Computed values

Compound	Space group	Case	observed	Functional	Result
orthorhombic carborundum	Pmm2	H-on-C substitution (next to 4 C), under +2.4% of biaxial strain in the (010) plane, 1 in 16	-	PBE	density of states within about 0.4 eV of the Fermi energy 0.214 states/eV per atom
tetragonal ordered Al<sub>0.75</sub>In<sub>0.25</sub>	I4/mmm	(100) facet, 6.3 Å film	-	r²SCAN	calculated band gap E<sub>g</sub> 0.00 eV
c-boron monophosphide	-	-	a = 4.54 Å (cubic), density 2.91 g/cm³ (zincblende)	PBEsol	cell parameter a 4.523 Å; crystal density 3.000 g cm⁻³; mean nearest-neighbour distance 1.958 Å; min. internuclear distance 1.958 Å
monoclinic ordered Sc<sub>0.5</sub>In<sub>0.375</sub>Al<sub>0.125</sub>N	Cm	-	-	WC	hole conductivity effective mass (directional harmonic mean) 0.502 mₑ